Simulation summary

monoclinic BiSb7Te12 in No. 12, Sb self-interstitial (Sb_i) by r²SCAN+rVV10 with HSE06 band edges (remark: further charges may be stable) => charge-state transition level (3+/+) referenced to the VBM 0.35 eV, charge-state transition level (3+/+) under the CBM 0.13 eV
α-quartz SiO2 in P3221, S on O's site next to interstitial O by r2SCAN => charge-state transition level (+/0) referenced to the VBM 1.55 eV, charge-state transition level (0/2−) referenced to the VBM 4.30 eV
bixbyite In2O3 in Ia-3, Ga on In's site next to a vacancy of In by PBE0 (remark: Ga_In–v_In(+2) can rearrange into a lower defect; the host may rearrange around Ga_In–v_In(+2); the host may rearrange around Ga_In–v_In(+1)) => charge-state transition level (2+/+) referenced to the VBM 0.93 eV
triclinic RbZn2HP2O8 in No. 2, O vacancy (V_O), site 2i at 0.15 0.61 0.88 by HSE06 (remark: further charges may be stable; From another starting structure this defect rearranged the whole cell, so a lower form exists, its energies are upper limits, and its levels may be wrong) => charge-state transition level (2+/0) referenced to the VBM 2.44 eV, charge-state transition level (2+/0) under the CBM 3.52 eV
monoclinic Ba2CaB2O6 in No. 12, Ba vacancy (V_Ba) by HSE06 (remark: further charges may be stable) => charge-state transition level (−/2−) referenced to the VBM 0.94 eV, charge-state transition level (−/2−) under the CBM 4.96 eV
monoclinic NbCuO3 in No. 12, C substituting for O (C_O), site 4i at 0.13 0 0.44 by r²SCAN with HSE06 band edges (remark: further charges may be stable) => charge-state transition level (4+/3+) referenced to the VBM 0.73 eV, charge-state transition level (4+/3+) under the CBM 1.47 eV, charge-state transition level (3+/2+) referenced to the VBM 0.97 eV, charge-state transition level (3+/2+) under the CBM 1.24 eV, charge-state transition level (2+/2−) referenced to the VBM 0.99 eV, charge-state transition level (2+/2−) under the CBM 1.21 eV
hexagonal La2O3 in No. 164, defect pair of Ge substituting for La and a H interstitial defect (Ge_La–H_i) by PBE0 (remark: the host may rearrange around Ge_La–H_i(0)) => charge-state transition level (2+/0) referenced to the VBM 3.59 eV
Lu3Ga5O12 in Ia-3d, Si on Ga's site, site 24d at 0.38 0 0.25 by DD-RSH-CAM => charge-state transition level (+/0) referenced to the VBM 6.63 eV, charge-state transition level (+/0) under the CBM 0.03 eV
monoclinic TiHf2S6 in No. 12, vanadium substituting for Hf by r²SCAN+rVV10 with HSE06 band edges => charge-state transition level (+/0) referenced to the VBM 0.39 eV, charge-state transition level (+/0) under the CBM 0.92 eV, charge-state transition level (0/−) referenced to the VBM 0.56 eV, charge-state transition level (0/−) under the CBM 0.75 eV
monoclinic NbLi3O4 in No. 13, Ti substituting for Nb (Ti_Nb) by r²SCAN with HSE06 band edges (remark: further charges may be stable) => charge-state transition level (0/−) referenced to the VBM 1.37 eV, charge-state transition level (0/−) under the CBM 4.11 eV
BaHfSi3O9 in P-6c2, F on O's site, site 12l at 0.09 0.41 0.12 by r²SCAN with HSE06 band edges => charge-state transition level (+/−) referenced to the VBM 5.18 eV, charge-state transition level (+/−) under the CBM 1.29 eV
rhombohedral Al4CdSb4S in No. 160, S-on-Sb antisite (S_Sb), site 3a at 0 0 0.95 by HSE06 (remark: further charges may be stable) => charge-state transition level (+/0) referenced to the VBM 1.32 eV, charge-state transition level (+/0) under the CBM 0.02 eV
monoclinic Sn5BF13 in No. 14, Be substituting for B (Be_B) by DD-RSH-CAM => charge-state transition level (+/−) referenced to the VBM 2.75 eV, charge-state transition level (+/−) under the CBM 3.73 eV
orthorhombic ZnCdSe2 in No. 31, Cd vacancy (V_Cd) by HSE06 (remark: further charges may be stable) => charge-state transition level (2+/0) referenced to the VBM 0.39 eV, charge-state transition level (2+/0) under the CBM 1.46 eV, charge-state transition level (0/−) referenced to the VBM 0.64 eV, charge-state transition level (0/−) under the CBM 1.21 eV, charge-state transition level (−/2−) referenced to the VBM 0.67 eV, charge-state transition level (−/2−) under the CBM 1.18 eV
tetragonal GaIr2Nb2Sb in No. 122, Ga vacancy (V_Ga) by HSE06 => charge-state transition level (2+/+) referenced to the VBM 0.38 eV, charge-state transition level (2+/+) under the CBM 0.60 eV
tetragonal Ga2Sr3O6 in No. 139, Li substituting for Sr (Li_Sr), site 4e at 0 0 0.18 by r²SCAN with HSE06 band edges (remark: further charges may be stable) => charge-state transition level (0/−) referenced to the VBM 0.67 eV, charge-state transition level (0/−) under the CBM 2.18 eV
RbI3 in Pnma, Se on I's site, site 4c at 0.13 0.25 0.54 by HSE06 (remark: further charges may be stable) => charge-state transition level (+/−) referenced to the VBM 1.15 eV, charge-state transition level (+/−) under the CBM 1.43 eV
trigonal Zn2SrBaO2Se2 in No. 156, K substituting for Ba (K_Ba) by r²SCAN with HSE06 band edges (remark: further charges may be stable) => charge-state transition level (0/−) referenced to the VBM 0.46 eV, charge-state transition level (0/−) under the CBM 2.68 eV
Mg2V2O7 in P-1, interstitial Mg by HSE06 => charge-state transition level (2+/+) referenced to the VBM 2.36 eV, charge-state transition level (2+/+) under the CBM 2.11 eV
tetragonal TiSrO3 in No. 140, Al substituting for Ti (Al_Ti) by HSE06 (remark: By its imaginary polar vibration the perfect crystal would distort at 0 K, and these numbers are for the undistorted form) => charge-state transition level (+/−) referenced to the VBM 0.61 eV, charge-state transition level (+/−) under the CBM 2.78 eV
tetragonal Ta3Ba2CsO10 in No. 123, O vacancy (V_O), site 2h at 0.5 0.5 0.1 by HSE06 (remark: further charges may be stable) => charge-state transition level (2+/+) referenced to the VBM 3.34 eV, charge-state transition level (2+/+) under the CBM 0.04 eV, charge-state transition level (+/0) referenced to the VBM 3.38 eV, charge-state transition level (+/0) under the CBM 0.00 eV
monoclinic InCaF5 in No. 15, Ca-on-In antisite (Ca_In) by DD-RSH-CAM (remark: further charges may be stable) => charge-state transition level (+/0) referenced to the VBM 2.05 eV, charge-state transition level (+/0) under the CBM 9.66 eV, charge-state transition level (0/−) referenced to the VBM 4.68 eV, charge-state transition level (0/−) under the CBM 7.03 eV
CdZn3Se4 in P-43m, Zn vacancy by r²SCAN with HSE06 band edges => charge-state transition level (−/2−) referenced to the VBM 0.94 eV, charge-state transition level (−/2−) under the CBM 1.15 eV
monoclinic MgCu2SiSeS3 in No. 8, Al substituting for Si (Al_Si) by r²SCAN with HSE06 band edges => charge-state transition level (0/−) referenced to the VBM 0.17 eV, charge-state transition level (0/−) under the CBM 2.52 eV
chalcopyrite InCuS2 in No. 122, Mg substituting for In (Mg_In) by r²SCAN with HSE06 band edges => charge-state transition level (0/−) referenced to the VBM 0.07 eV, charge-state transition level (0/−) under the CBM 1.13 eV
monoclinic Bi2Ba5O10 in No. 9, Ba self-interstitial (Ba_i) by HSE06 (remark: further charges may be stable) => charge-state transition level (2+/0) referenced to the VBM 1.82 eV, charge-state transition level (2+/0) under the CBM 0.96 eV
BeAl2SiN4 in I-42m, N vacancy by HSE06 => charge-state transition level (0/−) referenced to the VBM 4.63 eV, charge-state transition level (0/−) under the CBM 0.06 eV
monoclinic BiO2 in No. 15, O vacancy (V_O), site 8f at 0.09 0.08 0.98 by DD-RSH-CAM (remark: further charges may be stable) => charge-state transition level (2+/0) referenced to the VBM 1.81 eV, charge-state transition level (2+/0) under the CBM 1.10 eV, charge-state transition level (0/2−) referenced to the VBM 2.50 eV, charge-state transition level (0/2−) under the CBM 0.42 eV
cubic Y2O3 in Ia-3, Ge on Y's site next to Zr on Y's site by r2SCAN => charge-state transition level (2+/0) referenced to the VBM 2.57 eV, charge-state transition level (0/−) referenced to the VBM 4.00 eV, charge-state transition level (−/2−) referenced to the VBM 4.34 eV
monoclinic ZrO2, defect pair of Ti substituting for Zr and a Zr vacancy (Ti_Zr–V_Zr) by PBE0 (remark: the host may rearrange around Ti_Zr–v_Zr(-2); Ti_Zr–v_Zr can rearrange into a lower defect) => charge-state transition level (2−/4−) referenced to the VBM 2.39 eV
cubic Cd3MgS4 in No. 215, Mg vacancy (V_Mg) by HSE06 (remark: further charges may be stable) => charge-state transition level (4+/2+) referenced to the VBM 0.23 eV, charge-state transition level (4+/2+) under the CBM 2.47 eV, charge-state transition level (2+/0) referenced to the VBM 1.01 eV, charge-state transition level (2+/0) under the CBM 1.69 eV, charge-state transition level (0/2−) referenced to the VBM 1.31 eV, charge-state transition level (0/2−) under the CBM 1.39 eV
anti-bixbyite Mg3N2, N self-interstitial (N_i) by r²SCAN with HSE06 band edges => charge-state transition level (+/0) referenced to the VBM 1.83 eV, charge-state transition level (+/0) under the CBM 0.92 eV, charge-state transition level (0/−) referenced to the VBM 2.33 eV, charge-state transition level (0/−) under the CBM 0.43 eV